First-principles data

crystal  space group  case  observed  functional  result
Fe1 Na1 O4 P1  Cmcm  -  Fe1 Na1 O4 P1 (maricite, Pnma): density 3.66 g/cm³  r2SCAN+U  mass per unit volume 3.72 g/cm3
LuTaOs2  Fm-3m  no spin  -  r²SCAN  mass per unit volume 18.11 g/cm3; cohesive energy (E_coh) 7.56 eV per atom; density of states at the Fermi level 0.11 per eV per atom
As3 Mn2 Na2 O11  C2  -  -  r2SCAN+U  mass per unit volume 3.73 g/cm3; energy relative to competing phases 53 meV atom⁻¹; density of states at the Fermi level 0.12 per eV per atom
H4 I5 N1 Sn1  R3m  non-spin-polarized  -  r²SCAN  mass per unit volume 3.30 g/cm3; cohesive energy (E_coh) 2.55 eV per atom
BaMnAs2  Cmcm  -  -  r²SCAN  mass per unit volume 5.57 g/cm3; energy relative to competing phases 43 meV atom⁻¹; cohesive energy (E_coh) 3.70 eV per atom; density of states at the Fermi level 0.22 per eV per atom
I2 Lu1  P-3m1  -  -  r2SCAN+rVV10  mass per unit volume 7.02 g/cm3; energy relative to competing phases 138 meV atom⁻¹; cohesive energy (E_coh) 3.73 eV per atom; density of states at the Fermi level 0.52 per eV per atom
Na3 O4 Ta1  P2/c  -  -  PBE  mass per unit volume 5.19 g/cm3; energy relative to competing phases -77 meV atom⁻¹; cohesive energy (E_coh) 5.27 eV per atom
Co1 Cu2 S4 Sn1  I-42m  -  density 4.577 g/cm³ (tetragonal, calculated from lattice parameters, X-ray)  PBE  mass per unit volume 4.57 g/cm3; energy relative to competing phases 60 meV atom⁻¹; cohesive energy (E_coh) 3.76 eV per atom; density of states at the Fermi level 0.13 per eV per atom
Al1 Br4 In1  I4_1/a  -  -  r2SCAN+rVV10  mass per unit volume 3.91 g/cm3; energy relative to competing phases 20 meV atom⁻¹; cohesive energy (E_coh) 3.15 eV per atom
Cs4Si5  Cm  no spin  -  r²SCAN  mass per unit volume 2.94 g/cm3; cohesive energy (E_coh) 2.97 eV per atom
VCoGa8  Pm-3m  -  -  r²SCAN  mass per unit volume 6.37 g/cm3; energy relative to competing phases -9 meV atom⁻¹; cohesive energy (E_coh) 3.39 eV per atom; density of states at the Fermi level 0.22 per eV per atom
Mg1 Ni1 O2  P4/mmm  -  -  PBE  mass per unit volume 5.10 g/cm3; energy relative to competing phases 74 meV atom⁻¹; cohesive energy (E_coh) 4.81 eV per atom